{"compound": "SnSi4C5", "space_group": "#156", "system": "v_Si⁰ center (site 2 of 4), supercell size: 40 atoms, reference: pure elements", "method": "SCAN", "remark": "doubtful: it includes the strain energy of another functional's geometry", "E_f [eV]": 6.92}